We ran LAK on r2SCAN geometries on an O atom (bonded to 2 In, 1 Ga and 1 Zn; 3.63 Å from the defect) at interstitial H (charge -1; as a hydroxyl; nearest metals Ga at 2.4 Å, In at 2.6 Å, Zn at 2.7 Å, In at 2.7 Å and In at 2.9 Å) in amorphous oxide with a metal composition of In:Ga:Zn = 3:1:2 (remark: such values missed their lab check; a learned potential made the glass; metals trap two of the electrons, and in HSE06 such forms are almost never as stable as charge +1; includes a lasting rearrangement of the glass) and found that its quadrupole coupling C_Q of ¹⁷O is -1.95 MHz.
We ran r2SCAN on an O atom (bonded to 1 In, 1 Ga and 1 Zn; 3.91 Å from the defect) at an O vacancy (charge +2; the missing O was bonded to 3 In; nearest metals In at 1.9 Å, In at 2.3 Å, In at 2.3 Å, Ga at 3.0 Å and Ga at 3.5 Å) in amorphous phase of InGaZnO$_{4}$ (3 K/ps quench) (remark: such values missed their lab check; a learned potential made the glass) and found that its quadrupole coupling C_Q of ¹⁷O is -4.98 MHz and its field-gradient asymmetry η is 0.87.
When an O atom (bonded to 2 In and 2 Ga; 3.50 Å from the defect) at interstitial H (charge -1; as a hydroxyl; nearest metals Ga at 2.5 Å, Ga at 2.6 Å, Ga at 2.6 Å, In at 2.9 Å and In at 2.9 Å) in amorphous oxide with a metal composition of In:Ga:Zn = 2:3:1 is calculated with HSE06 on r2SCAN geometries (remark: such values missed their lab check; a learned potential made the glass; it may ionize in a larger cell; metals trap two of the electrons, and in HSE06 such forms are almost never as stable as charge +1), the quadrupole coupling C_Q of ¹⁷O is -2.70 MHz.
We ran r2SCAN on an O atom (bonded to 1 In and 3 Zn; 2.79 Å from the defect) at an O vacancy holding two H (charge 0; as two H on metals; the missing O was bonded to 1 In, 1 Ga and 1 Zn; nearest metals Zn at 1.9 Å, Ga at 1.9 Å, In at 2.3 Å, Zn at 3.4 Å and Zn at 3.5 Å) in amorphous In-Ga-Zn oxide (In:Ga:Zn = 5:1:6) (remark: such values missed their lab check; a learned potential made the glass) and found that its quadrupole coupling C_Q of ¹⁷O is 1.98 MHz and its field-gradient asymmetry η is 0.35.
When an O atom (bonded to 2 In and 1 Ga; to 2 In, 1 Ga and 1 Zn without the defect; 2.41 Å from the defect) at an O vacancy (charge +2; the missing O was bonded to 1 In, 2 Ga and 1 Zn; nearest metals Ga at 2.1 Å, Ga at 2.2 Å, In at 2.7 Å, Ga at 3.0 Å and Zn at 3.1 Å) in amorphous oxide with a metal composition of In:Ga:Zn = 2:1:1 is calculated with HSE06 on r2SCAN geometries (remark: such values missed their lab check; a learned potential made the glass; includes a lasting rearrangement of the glass), the quadrupole coupling C_Q of ¹⁷O is 5.50 MHz.
We ran r2SCAN on an O atom (bonded to 4 In; 3.59 Å from the defect) at an O vacancy (charge +2; the missing O was bonded to 3 In; nearest metals In at 2.6 Å, In at 2.6 Å, In at 2.7 Å, In at 3.1 Å and In at 3.5 Å) in amorphous In-Ga-Zn oxide (In:Ga:Zn = 3:1:1) (remark: such values missed their lab check; a learned potential made the glass) and found that its quadrupole coupling C_Q of ¹⁷O is -2.28 MHz and its field-gradient asymmetry η is 0.68.
When an O atom (bonded to 3 In; 3.70 Å from the defect) at interstitial H (charge -1; as H on metal; nearest metals In at 1.8 Å, In at 2.0 Å, Ga at 2.4 Å, In at 2.9 Å and In at 3.5 Å) in amorphous In-Ga oxide (In:Ga = 3:1) is calculated with HSE06 on r2SCAN geometries (remark: such values missed their lab check; a learned potential made the glass; usually not the lowest form at this charge; includes a lasting rearrangement of the glass), the quadrupole coupling C_Q of ¹⁷O is 6.34 MHz.
We ran HSE06 on r2SCAN geometries on an O atom (bonded to 3 In and 1 Zn; 3.24 Å from the defect) at an O vacancy holding one H (charge +1; as H on metal; the missing O was bonded to 3 In and 1 Zn; nearest metals Zn at 1.8 Å, In at 2.1 Å, In at 2.3 Å, In at 2.6 Å and In at 3.4 Å) in In-Zn-O in the amorphous phase (In:Zn at. ratio 2:1) (remark: such values missed their lab check; a learned potential made the glass) and found that its quadrupole coupling C_Q of ¹⁷O is 3.53 MHz.
We ran r2SCAN on an O atom (of a hydroxyl; neighbours In at 2.17 Å (which has 6 O), In at 2.19 Å (6 O), In at 2.24 Å (6 O); H at 1.013 Å; 1.01 Å from the defect) at interstitial H (charge +1; as a hydroxyl; nearest metals In at 2.4 Å, In at 2.6 Å, In at 2.7 Å, In at 2.7 Å and Ga at 2.9 Å) in amorphous In-Ga oxide (In:Ga = 2:1) (remark: such values missed their lab check; a learned potential made the glass; the sign means little, as η is near 1) and found that its quadrupole coupling C_Q of ¹⁷O is -3.44 MHz and its field-gradient asymmetry η is 0.83.
We ran r2SCAN on an O atom (bonded to 3 In; 2.68 Å from the defect) at interstitial H (charge -1; as H on metal; nearest metals Zn at 1.6 Å, Zn at 2.0 Å, Ga at 2.5 Å, In at 3.2 Å and In at 3.2 Å) in amorphous oxide with a metal composition of In:Ga:Zn = 4:2:3 (remark: such values missed their lab check; a learned potential made the glass; usually not the lowest form at this charge) and found that its quadrupole coupling C_Q of ¹⁷O is 6.71 MHz and its field-gradient asymmetry η is 0.12.
When an O atom (bonded to 1 Ga and 3 Zn; 3.54 Å from the defect) at an O vacancy holding one H (charge -1; as H on metal; the missing O was bonded to 1 In and 2 Zn; nearest metals Zn at 1.8 Å, In at 2.1 Å, Zn at 2.8 Å, Zn at 2.8 Å and Zn at 3.0 Å) in amorphous oxide with a metal composition of In:Ga:Zn = 1:3:6 is calculated with HSE06 on r2SCAN geometries (remark: such values missed their lab check; a learned potential made the glass; it may ionize in a larger cell; metals trap two of the electrons, and in HSE06 such forms are almost never as stable as charge +1), the quadrupole coupling C_Q of ¹⁷O is 2.54 MHz.
We ran HSE06 on r2SCAN geometries on an O atom (bonded to 2 In, 1 Ga and 1 Zn; 2.86 Å from the defect) (the lower in coupling of 2 such) at an O vacancy holding one H (charge +1; as H on metal; the missing O was bonded to 2 In and 1 Zn; nearest metals In at 2.1 Å, In at 2.1 Å, Zn at 2.2 Å, In at 3.2 Å and Zn at 3.2 Å) in amorphous oxide with a metal composition of In:Ga:Zn = 5:1:3 (remark: such values missed their lab check; a learned potential made the glass) and found that its quadrupole coupling C_Q of ¹⁷O is -1.48 MHz.
We ran LAK on r2SCAN geometries on an O atom (bonded to 2 In and 2 Zn; 3.95 Å from the defect) at interstitial H (charge +1; as a hydroxyl; nearest metals In at 2.6 Å, In at 2.7 Å, In at 2.7 Å, In at 2.8 Å and In at 3.0 Å) in In-Zn-O in the amorphous phase (In:Zn at. ratio 5:1) (remark: such values missed their lab check; a learned potential made the glass; the sign means little, as η is near 1) and found that its quadrupole coupling C_Q of ¹⁷O is -1.48 MHz.
We ran HSE06 on r2SCAN geometries on an O atom (bonded to 2 In and 2 Zn; 2.86 Å from the defect) at an O vacancy holding one H (charge -1; as H on metal; the missing O was bonded to 1 In, 1 Ga and 1 Zn; nearest metals Zn at 1.8 Å, In at 2.3 Å, Ga at 2.8 Å, Zn at 3.2 Å and Ga at 3.5 Å) in amorphous oxide with a metal composition of In:Ga:Zn = 1:3:2 (remark: such values missed their lab check; a learned potential made the glass; metals trap two of the electrons, and in HSE06 such forms are almost never as stable as charge +1; includes a lasting rearrangement of the glass) and found that its quadrupole coupling C_Q of ¹⁷O is 3.40 MHz.
When an O atom (bonded to 3 In; to 4 In without the defect; 3.30 Å from the defect) at an O vacancy holding two H (charge +2; as one H on metal and a hydroxyl; the missing O was bonded to 3 In and 1 Ga; nearest metals In at 2.2 Å, In at 2.2 Å, In at 2.3 Å, Ga at 2.4 Å and In at 3.1 Å) in amorphous oxide with a metal composition of In:Ga:Zn = 4:1:1 is calculated with r2SCAN (remark: such values missed their lab check; a learned potential made the glass), the quadrupole coupling C_Q of ¹⁷O is 3.10 MHz and the field-gradient asymmetry η is 0.34.
We ran r2SCAN on an O atom (bonded to 1 In, 1 Ga and 2 Zn at 1.94 to 2.18 Å) in amorphous In-Ga-Zn oxide (In:Ga:Zn = 1:1:2) (defect-free, quenched sample 3) (remark: such values missed their lab check; a learned potential made the glass) and found that its quadrupole coupling C_Q of ¹⁷O is 0.95 MHz and its field-gradient asymmetry η is 0.62.
We ran HSE06 on r2SCAN geometries on an O atom (bonded to 2 Ga and 1 Zn; 2.89 Å from the defect) at an O vacancy holding two H (charge +2; as one H on metal and a hydroxyl; the missing O was bonded to 1 Ga and 3 Zn; nearest metals Zn at 1.8 Å, Zn at 1.9 Å, Zn at 2.1 Å, Ga at 2.4 Å and In at 3.4 Å) in amorphous In-Ga-Zn oxide (In:Ga:Zn = 1:2:1) (remark: such values missed their lab check; a learned potential made the glass) and found that its quadrupole coupling C_Q of ¹⁷O is 5.65 MHz.
We ran LAK on r2SCAN geometries on an O atom (bonded to 2 In, 1 Ga and 1 Zn at 1.86 to 2.26 Å) in amorphous oxide with a metal composition of In:Ga:Zn = 2:2:1 (defect-free, melt-quenched sample 5) (remark: such values missed their lab check; a learned potential made the glass) and found that its quadrupole coupling C_Q of ¹⁷O is -4.48 MHz.
When an O atom (bonded to 2 In and 1 Zn; 3.25 Å from the defect) at an O vacancy (charge 0; the missing O was bonded to 2 In and 1 Zn; nearest metals In at 1.7 Å, Zn at 2.0 Å, In at 2.2 Å, In at 3.1 Å and Zn at 3.8 Å) in In-Zn-O in the amorphous phase (In:Zn at. ratio 1:1) is calculated with HSE06 on r2SCAN geometries (remark: such values missed their lab check; a learned potential made the glass), the quadrupole coupling C_Q of ¹⁷O is 2.96 MHz.
When an O atom (neighbours Ga at 1.84 Å (which has 3 O), Ga at 1.89 Å (4 O), In at 2.14 Å (2 O); 3.08 Å from the defect) at an O vacancy holding one H (charge -1; as H on metal; the missing O was bonded to 1 Ga and 2 Zn; nearest metals Ga at 1.9 Å, Zn at 2.0 Å, Zn at 2.5 Å, Zn at 3.5 Å and Zn at 3.6 Å) in amorphous In-Ga-Zn oxide (In:Ga:Zn = 1:1:4) is calculated with r2SCAN (remark: such values missed their lab check; a learned potential made the glass; metals trap two of the electrons, and in HSE06 such forms are almost never as stable as charge +1; includes a lasting rearrangement of the glass), the quadrupole coupling C_Q of ¹⁷O is 4.27 MHz and the field-gradient asymmetry η is 0.70.
When an O atom (bonded to 1 In and 2 Ga; 2.47 Å from the defect) at interstitial H (charge -1; as H on metal; nearest metals In at 1.9 Å, In at 1.9 Å, Ga at 2.7 Å, Ga at 2.8 Å and Ga at 3.3 Å) in amorphous In-Ga oxide (In:Ga = 1:2) is calculated with HSE06 on r2SCAN geometries (remark: such values missed their lab check; a learned potential made the glass; usually not the lowest form at this charge), the quadrupole coupling C_Q of ¹⁷O is 5.76 MHz.
When an O atom (bonded to 1 Ga and 2 Zn; 3.58 Å from the defect) at an O vacancy (charge +2; the missing O was bonded to 2 Ga and 1 Zn; nearest metals Ga at 1.9 Å, Ga at 2.0 Å, Zn at 2.2 Å, Zn at 3.1 Å and Ga at 3.2 Å) in Ga-Zn-O in the amorphous phase (Ga:Zn at. ratio 1:1) is calculated with r2SCAN (remark: such values missed their lab check; a learned potential made the glass), the quadrupole coupling C_Q of ¹⁷O is 4.32 MHz and the field-gradient asymmetry η is 0.36.
We ran HSE06 on r2SCAN geometries on an O atom (bonded to 2 In and 1 Ga; 2.83 Å from the defect) at an O vacancy holding one H (charge -1; as H on metal; the missing O was bonded to 3 In; nearest metals In at 2.1 Å, In at 2.2 Å, In at 2.3 Å, In at 2.6 Å and In at 3.6 Å) in amorphous oxide with a metal composition of In:Ga:Zn = 10:1:1 (remark: such values missed their lab check; a learned potential made the glass; it may ionize in a larger cell; metals trap two of the electrons, and in HSE06 such forms are almost never as stable as charge +1) and found that its quadrupole coupling C_Q of ¹⁷O is 5.73 MHz.
We ran HSE06 on r2SCAN geometries on an O atom (bonded to 2 Ga; 1.97 Å from the defect) at interstitial H (charge +1; as a hydroxyl; nearest metals Ga at 2.4 Å, Ga at 2.5 Å, Ga at 2.8 Å, Ga at 3.3 Å and Ga at 3.3 Å) in amorphous Ga2O3 (remark: such values missed their lab check; a learned potential made the glass; includes a lasting rearrangement of the glass) and found that its quadrupole coupling C_Q of ¹⁷O is -6.99 MHz.